HSE06 predicts that NbSCl (R3m, No. 160) has a theoretical minimum direct band gap of 1.16 eV.
r²SCAN+U predicts that Li2Co3O5 (P-1, No. 2) (remark: the magnetic order is undecided) has a magnetic moment of 0.10 Bohr magnetons per atom.
PBE predicts that Gd4ZnAl (Pmc21, No. 26) has a formation energy per atom of -0.25 eV/atom.
r2SCAN predicts that PdCuSn (Pnma, No. 62) (remark: the crystal is unstable) has a −ΔE for reaction with S(s) of 1.09 eV/atom.